Calculated properties

formula  system  theory  remark  C_Q (e²qQ/h) of ¹⁷O [MHz]
low-density non-crystalline InGaZnO4 (mass density 5.53 g/cm³)  O atom (bonded to 1 In, 1 Ga and 1 Zn at 1.88 to 2.05 Å), defect-free, quenched sample 7  LAK on r²SCAN geometries  such values missed their lab check; a learned potential made the glass; the sign means little, as η is near 1  -4.38